crystal	space group	system	functional	remark	result
rutile SnO2	P42/mnm	Co on Sn's site	r2SCAN with HSE06 band edges	further charges may be stable	N_unpaired (q = +1) 2; N_unpaired (q = 0) 1
BaAu₂O₄	I4₁/a, No. 88	interstitial Au	r2SCAN with HSE06 band edges	-	N_unpaired (q = +1) 0.00; N_unpaired (q = 0) 1
Ag₂BeGeSe₄	I-4, No. 82	Ge vacancy	r2SCAN with HSE06 band edges	further charges may be stable	N_unpaired (q = +2) 0.00; N_unpaired (q = +1) 1; N_unpaired (q = 0) 0.00; N_unpaired (q = -1) 1; N_unpaired (q = -2) 2; N_unpaired (q = -3) 1
Hf2Pd2AlSb	I-42d	O on Sb's site	r2SCAN with HSE06 band edges	further charges may be stable	N_unpaired (q = 0) 1; N_unpaired (q = -1) 0.00
Cu₂WO₄	P-1, No. 2	interstitial Cu	r2SCAN with HSE06 band edges	-	N_unpaired (q = +1) 0.00; N_unpaired (q = 0) 1
Ga₂AlSb₃	I-4m2, No. 119	Sb-on-Al antisite defect	r2SCAN+rVV10 with HSE06 band edges	-	N_unpaired (q = +2) 0.00; N_unpaired (q = +1) 1; N_unpaired (q = 0) 0.00
Sr₃(BO₃)P	P6₃/mmc, No. 194	B vacancy	r2SCAN with HSE06 band edges	further charges may be stable	N_unpaired (q = +1) 0.00; N_unpaired (q = -1) 2; N_unpaired (q = -2) 1; N_unpaired (q = -3) 0.00
RbNaZn₂P₂	P-3m1, No. 164	P vacancy	r2SCAN with HSE06 band edges	further charges may be stable	N_unpaired (q = +2) 1; N_unpaired (q = +1) 0.00; N_unpaired (q = -1) 2; N_unpaired (q = -2) 1